monoclinic Mn₅Fe₂ [C2/c] / MEAM (force field) / compression modulus: 143 GPa
Y3Bi2S [P-3m1] / SevenNet-0 (machine-learned potential) (remark: without LO-TO splitting) / highest Γ-point phonon frequency: 225 cm^-1
InGaAlB2Sb5 [Cm] / GGA-PBEsol / density of states within about 0.4 eV of the Fermi energy: 0.083 states/eV per atom / mixing energy relative to InGaAl₃Sb₅ and InGaB₃Sb₅ in the Cm structure: 41.85 meV per atom
rhombohedral Sr₄In₂Ga [R-3m] / GGA-PBEsol / ΔEf: -0.3 eV/atom